Simulation summary

compound & case & theory & remark & Si-H separation at the saddle point for the dissociating bond [angstrom] & net charge on the adsorbate at the saddle point (Bader partitioning) [e] & zero-point energy contribution to the forward activation barrier [eV] \\
\hline
SiH$_{3}$Cl* → SiH$_{2}$Cl* + H* on TaSi$_{2}$(10$\bar{1}$2), Si-terminated, 7.9 CH$_{3}$O nm⁻² precoverage & surface cell area 1.53 nm² & rev-vdW-DF2 & the layer has a lower arrangement that the search missed; the saddle has no imaginary mode on a rigid slab; the surface itself rearranges; the search may have missed a lower arrangement of the layer; may include a further rebuilding of the surface; the saddle is mainly another motion than the bond's breaking & 2.19 & -0.87 & -0.02 \\